r2SCAN+U predicts that GeVO4 [I-4] has a density-of-states mass of conduction electrons of 6.1 m0, an effective density of states in the conduction band at 300 K of 3.8e+20 cm^-3, a CB1–CB2 separation within the CBM spin channel of 0.87 eV, a separation between the spin-up and spin-down conduction band minima of 0.84 eV, an effective hole mass of 3.6 m0 and a valence band DOS mass of 5.4 m0. DFT-r2SCAN predicts that V2IrC [R-3m] has a N(EF) of 0.75 per eV per atom.